[HSE06] In3Te in R-3m, rhombohedral: density of states within about 0.4 eV of the Fermi energy = 0.372 states/eV per atom
[LDA+SOC] SiSe2 in P-4m2, tetragonal, nanosheet, 1-layer: ionization potential = 4.99 eV
[DD-r2SCANH] Li2BF5 in Fddd, orthorhombic, germanium on the boron site (Ge_B), substituted fraction x = 1/4 (remark: doubtful): calculated width of the largest electronic gap close to E_F = 6.529 eV
[PET-OMat-S (machine-learned potential)] Ta4NbFe in C2/m, monoclinic: E_form = -0.04 eV per atom
[PBEsol] CoVO4 in C2/m: calculated E_g^dir = 0.482 eV
[PBEsol] La2AgAl7 in P-4m2, tetragonal, neutral aluminum interstitial (Al_i), 30-atom supercell, elemental reference states: formation energy E_f = 2.64 eV
[LDA] Pt3NiO8, neutral Ni-on-Pt antisite in a sheet, 36-atom cell: calculated width of the largest electronic gap close to E_F = 0.588 eV, calculated occupied-unoccupied gap = 0.588 eV
[r2SCAN] La2Pt6PdB in R-3m, rhombohedral, yttrium on the lanthanum site (Y_La), substituted fraction x = 1/8: density of states within about 0.4 eV of the Fermi energy = 0.508 states/eV per atom
[PBEsol] TiTaNb2Co8 in P3m1, trigonal, platinum on the cobalt site (Pt_Co) (site 4 of 4), substituted fraction x = 1/24: substitution energy E_sub = -0.27 eV
[r2SCAN] NbAu2Zn3(101) surface in P4/mmm, tetragonal, thickness t = 5.5 Å: electron work function = 4.42 eV
[rVV10] Sn2Ge3SeTe4 in Cm, monoclinic, neutral tellurium vacancy defect (Vac_Te) (site 2 of 4), 30-atom supercell, elemental reference states: formation energy E_f = 2.39 eV
[r2SCAN] YAgS2 in C2: lattice parameter along the a axis = 6.834 Å, lattice constant b = 4.068 Å, c = 6.509 Å, calculated density = 4.873 g/cc, mean nearest-neighbour distance = 2.650 Å, cell angle beta (conventional cell) = 100.7 degrees
[SevenNet-l3i5 (machine-learned potential)] La2CuZnSi2 in P-6m2, hexagonal: B_0 = 75 GPa
[r2SCAN] CaFeSbO5 in C2/c, monoclinic, cadmium on the iron site (Cd_Fe), substituted fraction x = 1/4: calculated occupied-unoccupied gap = 0.484 eV
[HSE06] Rb(001) surface in I4/mmm, tetragonal, thickness t = 21.3 Å (remark: doubtful: it includes the strain energy of another functional's geometry): surface energy γ = 0.09 J m-2
[r2SCAN+SOC] Ta6NbMo in Cmmm, neutral Nb-on-Mo antisite, 32-atom cell: density of states within about 0.4 eV of the Fermi energy = 1.231 states/eV per atom
[r2SCAN] Ti4CuGaN2(11-20) surface in P-6m2, hexagonal, thickness t = 4.4 Å: mean nearest-neighbour distance = 2.123 Å, extent of the slab's atomic coordinates along the surface normal = 2.875 Å, closest atom–atom distance = 1.920 Å
[TASK] Ta3Si(110) surface in I-4, tetragonal, thickness t = 14.4 Å: electron work function = 3.39 eV
[r2SCAN+rVV10] MgTiNi2Sb2 in I-42d, tetragonal, copper on the nickel site (Cu_Ni), substituted fraction x = 1/8: substitution energy E_sub = 1.37 eV
[PBEsol] SrMgZn2Ge2 in P-3m1, trigonal: density of states within about 0.2 eV of the Fermi energy = 0.211 states/eV per atom, isotropic shear modulus μ (Hill approximation) = 28.76 GPa, VRH-averaged elastic modulus E = 73.62 GPa, second-order elastic constant C11 = 123.0 GPa, second-order elastic constant C12 = 44.50 GPa, second-order elastic constant C13 = 36.21 GPa
[MACE-MPA-0+D3(BJ) (machine-learned potential)] Y4AlGa3O12 in P-1, triclinic: B_0 = 191 GPa
[PBEsol] GaAlAs2(11-20) surface in P-3m1, trigonal, thickness t = 5.6 Å (remark: doubtful: the cell's symmetry or starting geometry may have kept it from a lower structure): electron work function = 5.18 eV
[BEEF-vdW] NbWMo2Te8 in P-6m2, hexagonal, arsenic on the tellurium site (As_Te) (site 4 of 4), substituted fraction x = 1/32 (remark: doubtful: the cells may differ in a second way, such as a distortion that only some of them made, so their differences needn't come from the stated change): density of states within about 0.4 eV of the Fermi energy = 0.430 states/eV per atom
[HSE06] ZnO(100) surface in Pbca, orthorhombic, thickness t = 8.2 Å: calculated E_g = 2.90 eV [expt.: bulk ZnO (P63mc): band gap 3.4 eV (0 K)]